| compound | system | method | remark | initial-state O 1s binding-energy shift (relative to its element's mean in the defect-free film) [eV] | initial-state O 1s binding-energy shift (relative to the same atom without the defect) [eV] |
|---|---|---|---|---|---|
| InGaZnO4 (amorphous, low density, 5.53 g/cm³) | O atom (bonded to 2 In, 1 Ga and 1 Zn; 3.82 Å from the defect) at interstitial H (charge -1; as H on metal; nearest metals Ga at 1.6 Å, In at 2.5 Å, In at 2.5 Å, Zn at 2.6 Å and Ga at 2.6 Å) | r2SCAN | not checked against measurements; a learned potential made the glass; usually not the lowest form at this charge; without the cell's charged background, about 0.2 eV higher per unit of positive charge; with the core hole its sign may differ | 0.15 | -0.14 |
| Ga2O3 with an amorphous structure | O atom (bonded to 3 Ga; 3.06 Å from the defect) at an O vacancy (charge 0; the missing O was bonded to 3 Ga; nearest metals Ga at 1.4 Å, Ga at 1.6 Å, Ga at 2.1 Å, Ga at 3.0 Å and Ga at 3.4 Å) | r2SCAN | not checked against measurements; a learned potential made the glass; with the core hole its sign may differ | 0.40 | -0.35 |
| amorphous In-Ga-Zn-O (In:Ga:Zn = 4:2:3) | O atom (bonded to 2 Ga and 1 Zn; 2.84 Å from the defect) at interstitial H (charge +1; as a hydroxyl; nearest metals Zn at 2.4 Å, In at 2.5 Å, Zn at 2.6 Å, In at 2.7 Å and Ga at 3.0 Å) | r2SCAN | not checked against measurements; a learned potential made the glass; without the cell's charged background, about 0.2 eV higher per unit of positive charge; with the core hole its sign may differ | 0.57 | 0.13 |
| amorphous In-Ga-Zn oxide (In:Ga:Zn = 1:1:2) | O atom (neighbours Ga at 1.84 Å (which has 4 O), Zn at 2.03 Å (4 O), In at 2.22 Å (5 O), Zn at 2.25 Å (4 O); 3.79 Å from the defect) at an O vacancy holding one H (charge -1; as H on metal; the missing O was bonded to 2 In and 2 Zn; nearest metals Zn at 1.6 Å, In at 1.9 Å, Zn at 2.3 Å, In at 2.8 Å and Zn at 3.5 Å) | r2SCAN | not checked against measurements; a learned potential made the glass; metals trap two of the electrons, and in HSE06 such forms are almost never as stable as charge +1; without the cell's charged background, about 0.2 eV higher per unit of positive charge; with the core hole its sign may differ | 0.50 | 0.69 |
| amorphous In-Ga-Zn-O (In:Ga:Zn = 5:1:3) | O atom (bonded to 4 In; 3.41 Å from the defect) at an O vacancy holding one H (charge +1; as H on metal; the missing O was bonded to 2 In, 1 Ga and 1 Zn; nearest metals In at 2.0 Å, In at 2.2 Å, Zn at 2.5 Å, Ga at 2.8 Å and Zn at 3.6 Å) | r2SCAN | not checked against measurements; a learned potential made the glass; the structure isn't a minimum in HSE06; without the cell's charged background, about 0.2 eV higher per unit of positive charge; with the core hole its sign may differ | 0.30 | 0.04 |
| amorphous In-Ga-Zn oxide (In:Ga:Zn = 3:2:1) | O atom (bonded to 1 In, 1 Ga and 1 Zn; 3.51 Å from the defect) at interstitial H (charge +1; as a hydroxyl; nearest metals Ga at 2.4 Å, Ga at 2.7 Å, In at 2.8 Å, Ga at 3.1 Å and Ga at 3.4 Å) | r2SCAN | not checked against measurements; a learned potential made the glass; without the cell's charged background, about 0.2 eV higher per unit of positive charge; with the core hole its sign may differ | -0.63 | 0.02 |
| amorphous In-Ga-Zn-O (In:Ga:Zn = 3:1:2) | O atom (bonded to 2 In and 2 Zn; 3.52 Å from the defect) at an O vacancy holding one H (charge -1; as H on metal; the missing O was bonded to 3 In; nearest metals In at 1.5 Å, In at 2.2 Å, Ga at 2.5 Å, In at 2.7 Å and In at 3.5 Å) | r2SCAN | not checked against measurements; a learned potential made the glass; it may ionize in a larger cell; metals trap two of the electrons, and in HSE06 such forms are almost never as stable as charge +1; includes a lasting rearrangement of the glass; without the cell's charged background, about 0.2 eV higher per unit of positive charge; with the core hole its sign may differ | -0.06 | -0.03 |